Crystal  Symmetry  System  Theory  Remark  Result
β-silicon nitride  -  Zn_Si defect, 1 in 12  BEEF-vdW  doubtful: the moment doesn't fit the electron count, so bands are partly filled on this k-mesh  total magnetic moment per cell 1.24 μ_B; maximum atom-resolved spin moment 0.334 μ_B
zinc telluride  P6422, #181  Nb_Zn defect, 1 in 12  r²SCAN  -  total magnetic moment per cell 3 μ_B; maximum atom-resolved spin moment 2.090 μ_B
L12 AuCu3  Pm-3m, #221  vanadium substituting for copper, 1 in 24  HSE  doubtful  total magnetic moment per cell 3.563 μ_B
Be2Hg2STe3  Pmm2, #25  vanadium substituting for beryllium (next to 4 Te), 1 in 8  GGA-PBEsol  -  total magnetic moment per cell 2.926 μ_B; maximum atom-resolved spin moment 2.381 μ_B